Simulation summary

Task: estimate the r²SCAN result for O at an interstitial site in amorphous In-Ga oxide (In:Ga = 1:1 at. ratio) (at a site where it rests at charge 0 as a peroxide ion, with O bonded to Ga at 1.95 Å, and O bonded to Ga at 1.92 Å, Ga at 1.96 Å, Fermi level at the conduction band minimum, against ½O2) (remark: a learned potential made the glass; not checked against measurements, and a related check on crystals missed; a single hole may be bound too weakly; one site in one model).
Answer: defect formation energy, q = -1 -0.16 eV

Task: estimate the rev-vdW-DF2 result for the band of the antisymmetric Si-O stretch of O bonded to two Si (one mode per cell) at the reacting site after the step O-H* + SiMe3(NMe2) → O-SiMe3* + HNMe2 on OH-terminated 4H-SiC(0001) (one OH per surface Si atom) (1.0 nm² cell) (remark: an idealized termination; the product may have lower forms).
Answer: harmonic frequency 1009 1/cm

Q: What does transition-state theory on HSE06-D3(BJ)//r2SCAN+rVV10 give for the reaction O-H* + HfCp(NMe2)3 → O-Hf(C5H5)(NMe2)2* + HNMe2 (HfCp(NMe2)3 = (cyclopentadienyl)tris(dimethylamido)hafnium) at a full inhibitor layer of methanethiol (bound by MeSH + OH* → CH3S* + H2O; 3.3 per nm²) on a-HfO₂ with an OH site density of 6.7 sites/nm² (1.19 nm² cell, gas at 10 Pa) (remark: not checked against measurements; a spectator ligand has slipped on or left its metal; one patch of a glass that a learned potential made; the top may be a constrained point on the way into the layer; with estimated vibrations)?
A: The lg(k/s⁻¹) for the reaction starting from the adsorbed state, 250 °C is -8.4.

Task: estimate the HSE06 result for O substitutional at the S site of freestanding single-layer 1T-HfS₂ (remark: not checked against measurements).
Answer: formation energy in the neutral charge state with gas-phase O₂ and α-S as references -2.32 eV